ScTi4N5 (Immm, No. 71)
functional: r²SCAN
elongation of the Wulff shape: 1
flatness of the equilibrium crystal habit: 1.01
area fraction of the dominant facet family in the Wulff shape: 67 %
area-weighted mean surface energy from the Wulff construction: 1.46 J m⁻²
formation energy at a particle size of 5 nm: -1.846 eV/atom
sphericity of the Wulff shape: 0.81

Sc2Ti2O7 (C2/m), (111) surface
functional: r2SCAN+rVV10
ionization energy: 7.0 eV

Sr2ErMoO6 (P21/c, No. 14)
functional: HSE
remark: 4f levels left out
calculated minimum direct energy gap: 1.33 eV

ScHf5N6 (C2/m)
functional: r²SCAN
elastic shear modulus: 174 GPa
E-modulus: 431 GPa

Sr5Bi3 (P63/mcm)
functional: r2SCAN+rVV10
elongation of the Wulff shape: 1
flatness of the equilibrium crystal habit: 1.17
area fraction of the dominant facet family in the Wulff shape: 28 %
area-weighted mean surface energy from the Wulff construction: 0.667 J m⁻²
formation energy at a particle size of 5 nm: -0.899 eV/atom
sphericity of the Wulff shape: 0.96

Bi12In3WO28 (P1)
functional: r²SCAN
volume per atom: 15 Å3/atom

RbTlS4 (P4/nbm, No. 125)
functional: r2SCAN+rVV10
heat of formation: -0.5 eV/atom

Mg15AuHf8O32 (P1, No. 1)
functional: r²SCAN
volume per atom: 13 Å3/atom

BeTe (F-43m, No. 216)
functional: HSE
calculated E_gap: 2.7 eV
observed: band gap = 2.8 eV

SrMo5O8(0 1 1) (P21/c, No. 14)
functional: r²SCAN
remark: on (011), next to Mo and O
r2SCAN dissociative adsorption energy of H2 (adjacent fragments): -0.70 eV

Y7Sn3C2 (I4/mmm, No. 139)
functional: r²SCAN
heat of formation: -0.8 eV/atom

Y6Bi17CrO36(1 0 0) (P1, No. 1)
functional: r²SCAN
remark: may be polar
γ_surf: 0.5 J m⁻²

NaLa12Ag3Ge4S28(01-11) (P3, No. 143)
functional: r²SCAN
remark: perhaps lowered by a distortion
γ_surf: 0.7 J m⁻²

HgTeO3(0 1 1) (P-1, No. 2)
functional: r²SCAN
γ_surf: 0.2 J m⁻²

Sr4Ga6O13 (Iba2, No. 45)
functional: HSE
calculated E_gap: 3.4 eV

LaPt6B2(0001) (P6/mmm, No. 191), slab: large
functional: RPBE
O adsorption energy (RPBE): 0.62 eV
CO adsorption energy using the revised PBE functional of Hammer, Hansen and Nørskov: -1.65 eV
relative adsorption energy Ead(O) − Ead(CO) at the RPBE level: 2.276 eV

ordered Ba1.75Ca0.25MnFeO6 (R3m, No. 160)
functional: r²SCAN
heat of formation: -2.3 eV/atom

zinc-blende MgS(1 1 0)
functional: band alignment in G0W0 (on r2SCAN's bands)
E_vac − E_VBM (G0W0, lowest-energy surface): 8.17 eV
E_vac − E_CBM (G_0W_0): 2.58 eV

Rh7As (Fm-3m, No. 225)
functional: r²SCAN
elastic shear modulus: 128 GPa
E-modulus: 329 GPa

NaSrHfSbO6 (F-43m), (110) surface
functional: r²SCAN
γ_surf: 1.5 J m⁻²

Tl2ZrTe3 (P21/m, No. 11)
functional: r2SCAN+rVV10
E_form of the lowest-energy stoichiometric antisite pair: 1.71 eV

AlZr6N3 (P21/m), (30-1) surface
functional: r²SCAN
work function φ: 3.9 eV

Cu6ZnAl3 (P21/m), (010) surface
functional: r²SCAN
work function φ: 4.8 eV

Te17Se12 (P1, No. 1)
functional: HSE
calculated minimum direct energy gap: 0.76 eV

In2SiSe (I-42d)
functional: the study of doping limits (r2SCAN+rVV10, against HSE06's band edges)
E_CBM − E_pin for n-type doping: -0.41 eV
EF − EV at the p-type doping limit: 0.61 eV
lower of the n-type and p-type doping limits: -0.41 eV

Ag2CdGeTe4 (I-4)
functional: the study of doping limits (r2SCAN+rVV10, against HSE06's band edges)
E_CBM − E_pin for n-type doping: 0.361 eV
EF − EV at the p-type doping limit: 0.07 eV

chalcopyrite CuGaTe2 (I-42d, No. 122)
functional: r2SCAN+rVV10
remark: no self-trapped carrier was found
self-trapping energy of the hole polaron: 0.00 eV

Hg8Cd3VTe12 (P1, No. 1)
functional: HSE
calculated E_gap: 0.3 eV

TiSn7O16 (Immm, No. 71)
functional: HSE
calculated Eg (with SOC): 3.38 eV

MgHf4N5(1 0 1) (C2/m, No. 12)
functional: r²SCAN
γ_surf: 1.6 J m⁻²

HfZr3N(2 1 1) (Pmn21, No. 31)
functional: r²SCAN
γ_surf: 1.9 J m⁻²

ordered In0.5Ga0.5As0.5P0.5 (R3m, No. 160)
functional: the study of doping limits (r2SCAN, against HSE06's band edges)
E_CBM − E_pin for n-type doping: -0.71 eV
EF − EV at the p-type doping limit: -0.72 eV
lower of the n-type and p-type doping limits: -0.72 eV